DFT results

CsCl-type GaRh by DFT (r2SCAN) => shear modulus 77 GPa, Young's modulus 206 GPa
N$_4$H$_{15}$CuAl$_4$F$_{16}$ [P1, triclinic] by r2SCAN+rVV10 => shear modulus 31 GPa, Young's modulus 79 GPa
Al$_2$InAs$_3$ [Pmn2$_1$, orthorhombic] by r2SCAN+rVV10 => shear modulus 38 GPa, Young's modulus 97 GPa
AlPtCa [Pnma, orthorhombic] by DFT (r2SCAN) => shear modulus 34 GPa, Young's modulus 91 GPa